We ran PBEsol on CdHg2Zn2Te5 (Imm2) and found that its bulk modulus is 45 GPa. We ran GFN1-xTB (tight binding) on ordered AlP0.25As0.75 (Pmm2) and found that its bulk modulus is 69 GPa. We ran r2SCAN on Gd2Ni2GeSi (P-6m2) and found that its bulk modulus is 103 GPa. When NaBaSeF (P4/nmm) is calculated with PET-MAD-S 1.6 (machine-learned potential), the bulk modulus is 38 GPa. We ran PET-OMAD-S (machine-learned potential) on ordered In0.25Al0.75As (Pm) and found that its bulk modulus is 63 GPa. When Cs2FCl (R-3m) is calculated with PBEsol, the bulk modulus is 19 GPa. We ran r2SCAN on alpha-elemental boron (at 5 GPa) and found that its bulk modulus is 234 GPa. Experiment gives B (β-rhombohedral (R-105), R-3m) at ambient pressure a bulk modulus of 185 GPa (neutron diffraction). We ran PET-OMat-S (machine-learned potential) on Cu2CdSiS4 (Pc) and found that its bulk modulus is 71 GPa. When SrCa3Li2 (P4mm) is calculated with PBEsol, the bulk modulus is 16 GPa. When CsRbCaF4 (I4mm) is calculated with PET-MAD-S 1.6 (machine-learned potential), the bulk modulus is 38 GPa. When Na2AgBi (Cmcm) is calculated with PBEsol, the bulk modulus is 24 GPa. We ran rVV10 on SnPt2S2Te4 (C2/m) and found that its bulk modulus is 47 GPa. When Cs2RbTlF4 (P2/m) is calculated with vdW-DF2, the bulk modulus is 28 GPa. When NbAu (Cmme) is calculated with PBEsol, the bulk modulus is 185 GPa. We ran PET-MAD-S 1.6 (machine-learned potential) on InSnI2Br (Cm) and found that its bulk modulus is 9 GPa. We ran PET-MAD-S 1.6 (machine-learned potential) on Sc2HfRu3Si3 (Amm2) and found that its bulk modulus is 163 GPa. When K2Au2ICl3 (Cm) is calculated with PBEsol, the bulk modulus is 6 GPa. We ran PET-OMat-S (machine-learned potential) on Ti2VRh (P4/mmm) and found that its bulk modulus is 158 GPa. When Cu5S2SeTe2 (R3m) is calculated with PET-OMat-S (machine-learned potential), the bulk modulus is 68 GPa. We ran PET-OMAD-S (machine-learned potential) on LaAgMg5 (P4/mmm) and found that its bulk modulus is 39 GPa. We ran PBEsol on Rb2LaBiSe4 (P2/m) and found that its bulk modulus is 35 GPa. We ran HSE06 on PtPdGe4 (P4/mmm) and found that its bulk modulus is 119 GPa. When LaHf2Zn (P4/mmm) is calculated with SevenNet-l3i5 (machine-learned potential), the bulk modulus is 77 GPa. When In4C3 (R-3m) is calculated with PBEsol, the bulk modulus is 107 GPa. We ran PBEsol on Ca4N2ClI (R-3m) and found that its bulk modulus is 60 GPa. When YTiO (P4/nmm) is calculated with rVV10, the bulk modulus is 129 GPa. When YPtP2 (I-4m2) is calculated with SevenNet-0 (machine-learned potential), the bulk modulus is 120 GPa. We ran PET-OMat-S (machine-learned potential) on RbZnSb (P-6m2) and found that its bulk modulus is 23 GPa. When TiSi4TaC6 (P3m1) is calculated with PET-OMAD-S (machine-learned potential), the bulk modulus is 196 GPa. We ran PET-OMAD-S (machine-learned potential) on ordered InP0.5As0.5 (P2_1/m) and found that its bulk modulus is 52 GPa. When Ta5VCN5 (P3m1) is calculated with PBEsol, the bulk modulus is 345 GPa. When LaPtAlSi2 (I4mm) is calculated with PBEsol, the bulk modulus is 117 GPa.